DFT results

Task: estimate the rev-vdW-DF2//r²SCAN+rVV10 result for the etch step *RuOCl2 + *Cl → RuOCl3(g) (the Ru is an adatom, and takes Cl from the terrace) on Ru(0001) with a terrace Cl density of 1.0 per nm² (1.01 nm² cell) (remark: not checked against measurements; the open-shell product is less sure).
Answer: reaction energy to the separated products 5.95 eV and energy cost of releasing the gaseous product from its lowest adsorbed form found 5.73 eV